DFT-PBEsol gives the ZrNi₂Al₅(100) surface (I4/mmm, no. 139) (6.0 Å thin film) a surface energy of 1.93 J/m2.